InGeTe₂ in P4/mmm; r2SCAN; formation energy -0.17 eV atom⁻¹